- VInBiF$_6$ [P3]: LDA (remark: doubtful: it includes the strain energy of another functional's geometry) formation energy -2.25 eV per atom
- MgZrRu$_4$ [F$\bar{4}$3m], +2% biaxial strain in the (001) plane: HSE06 density of states within about 0.2 eV of the Fermi level 0.647 states/eV per atom, energy relative to the unstrained cell 5.029 meV/atom, mean in-plane stress, positive in tension 2.778 GPa